pristine monoclinic HfO2(-111), surface Hf atom (bonded to 6 O, and to F of the adsorbate; 0.8 Å below the adsorbate-free surface's top heavy atom) beside reacted ClF3 (split into ClF (on O) and 2 × F (on Hf)), coverage 0.76 per nm² / HSE06 ΔSCF on r2SCAN+rVV10 geometries (remark: its lab check passed, but had no case like this; its calibration, in a metal, may not carry over; other products may be lower; less sure for a transition metal in a compound) / Hf 4f7/2 core-electron binding energy (CEBE) from the adsorbate-free substrate's vacuum level on a scale anchored to one measured line: 21.51 eV